When silver magnesium indium telluride (AgMg2InTe4) (space group No. 121) is calculated with r2SCAN's bands fitted to HSE06's (with spin-orbit coupling), the electronic band gap used (HSE06 hybrid functional, spin-orbit effects included) is 1.81 eV. When ordered CuIn0.5Al0.5Se2 (space group No. 82) is calculated with r2SCAN's bands fitted to HSE06's (with spin-orbit coupling), the electronic band gap used (HSE06 hybrid functional, spin-orbit effects included) is 1.42 eV. We ran r2SCAN's bands fitted to HSE06's (with spin-orbit coupling) on sodium gallium telluride (NaGaTe2) (space group No. 140) and found that its electronic band gap used (HSE06 hybrid functional, spin-orbit effects included) is 0.83 eV. We ran r2SCAN's bands fitted to HSE06's (with spin-orbit coupling) on ordered BeSnAs1.5P0.5 (space group No. 5) and found that its electronic band gap used (HSE06 hybrid functional, spin-orbit effects included) is 1.24 eV. We ran r2SCAN's bands fitted to HSE06's (with spin-orbit coupling) on sodium magnesium phosphide (NaMg4P3) (space group No. 166) and found that its electronic band gap used (HSE06 hybrid functional, spin-orbit effects included) is 2.00 eV. We ran r2SCAN's bands fitted to HSE06's (with spin-orbit coupling) on arsenopyrite-type RuSbTe (space group P21/c) and found that its electronic band gap used (HSE06 hybrid functional, spin-orbit effects included) is 1.07 eV. We ran r2SCAN's bands fitted to HSE06's (with spin-orbit coupling) on BaSbSe2F (space group No. 2) and found that its electronic band gap used (HSE06 hybrid functional, spin-orbit effects included) is 1.78 eV. We ran r2SCAN's bands fitted to HSE06's (with spin-orbit coupling) on InGeSe (space group R-3m) and found that its electronic band gap used (HSE06 hybrid functional, spin-orbit effects included) is 0.71 eV. We ran r2SCAN's bands fitted to HSE06's (with spin-orbit coupling) on ScSbS3 (space group No. 62) (temperature: 900, bands: hse06, carriers: holes, doping: 19) and found that its electronic band gap used (HSE06 hybrid functional, spin-orbit effects included) is 2.16 eV. When lanthanum gallium telluride (LaGaTe2) (space group No. 166) (temperature: 900, bands: hse06, carriers: electrons, doping: 19) is calculated with r2SCAN's bands fitted to HSE06's (with spin-orbit coupling), the electronic band gap used (HSE06 hybrid functional, spin-orbit effects included) is 0.80 eV. We ran r2SCAN's bands fitted to HSE06's (with spin-orbit coupling) on In4Sb2Se9 (space group P-3c1) and found that its electronic band gap used (HSE06 hybrid functional, spin-orbit effects included) is 0.76 eV. When zinc indium gallium oxide (Zn2InGaO5) (space group No. 194) is calculated with r2SCAN's bands fitted to HSE06's (with spin-orbit coupling), the electronic band gap used (HSE06 hybrid functional, spin-orbit effects included) is 3.05 eV.